Simulation summary

HSE06 with spin–orbit coupling gives an InSb/HgCdTe (Hg content 50%) heterostructure grown on InSb(110) (remark: this method failed a lab check: barrier for electrons) an electron barrier from InSb into Hg$_{0.5}$Cd$_{0.5}$Te of -0.0181 eV.

HSE06 with spin–orbit coupling gives an In$_{0.375}$Ga$_{0.625}$As$_{0.3125}$Sb$_{0.6875}$/In$_{0.375}$Al$_{0.5625}$Ga$_{0.0625}$As$_{0.3125}$Sb$_{0.6875}$ heterostructure grown on In$_{0.625}$Al$_{0.375}$As(001) an electron barrier from In$_{0.375}$Ga$_{0.625}$As$_{0.3125}$Sb$_{0.6875}$ into In$_{0.375}$Al$_{0.5625}$Ga$_{0.0625}$As$_{0.3125}$Sb$_{0.6875}$ of 0.563 eV, a hole barrier from In$_{0.375}$Ga$_{0.625}$As$_{0.3125}$Sb$_{0.6875}$ into In$_{0.375}$Al$_{0.5625}$Ga$_{0.0625}$As$_{0.3125}$Sb$_{0.6875}$ of 0.205 eV, a calculated E$_g$(In$_{0.375}$Ga$_{0.625}$As$_{0.3125}$Sb$_{0.6875}$) of 0.371 eV and a calculated E$_g$(In$_{0.375}$Al$_{0.5625}$Ga$_{0.0625}$As$_{0.3125}$Sb$_{0.6875}$) of 1.14 eV.

HSE06 with spin–orbit coupling gives an In$_{0.8125}$Ga$_{0.1875}$As$_{0.8125}$Sb$_{0.1875}$/InAs heterostructure grown on InAs(001) an electron barrier from In$_{0.8125}$Ga$_{0.1875}$As$_{0.8125}$Sb$_{0.1875}$ into InAs of -0.0476 eV, a hole barrier from In$_{0.8125}$Ga$_{0.1875}$As$_{0.8125}$Sb$_{0.1875}$ into InAs of 0.170 eV, a calculated E$_g$(In$_{0.8125}$Ga$_{0.1875}$As$_{0.8125}$Sb$_{0.1875}$) of 0.178 eV and a calculated E$_g$(InAs) of 0.300 eV.

HSE06 with spin–orbit coupling gives an In$_{0.5}$Al$_{0.3125}$Ga$_{0.1875}$P/InAlP (In content 50%) heterostructure grown on GaAs(001) an electron barrier from In$_{0.5}$Al$_{0.3125}$Ga$_{0.1875}$P into In$_{0.5}$Al$_{0.5}$P of -0.106 eV, a hole barrier from In$_{0.5}$Al$_{0.3125}$Ga$_{0.1875}$P into In$_{0.5}$Al$_{0.5}$P of 0.102 eV, a calculated E$_g$(In$_{0.5}$Al$_{0.3125}$Ga$_{0.1875}$P) of 2.17 eV and a calculated E$_g$(In$_{0.5}$Al$_{0.5}$P) of 2.16 eV.